Task: estimate the HSE06 result for a Ti-on-Li antisite defect (TiLi) in Ti7LiCs3O16 (P1).
Answer: transition level above valence band (+3/+2) 3.63 eV and transition level below conduction band (+3/+2) 0.93 eV

Q: What does PBE0 give for the S–Ga complex (S_O–Ga_i) in monoclinic gallium oxide (remark: S_O–Ga_i(+7) may not be converged; S_O–Ga_i(+5) may not be converged)?
A: The transition level above valence band (+7/+5) is 0.80 eV.

Q: What does r²SCAN give for N on O's site next to a vacancy of O in alpha-SnO (P4/nmm)?
A: The transition level above valence band (+1/-1) is 0.29 eV.

Q: What does r²SCAN+rVV10 with HSE06 band edges give for interstitial H in Sr3P4 (Fdd2) (remark: further charges may be stable)?
A: The transition level above valence band (+1/-1) is 0.89 eV and the transition level below conduction band (+1/-1) is 0.61 eV.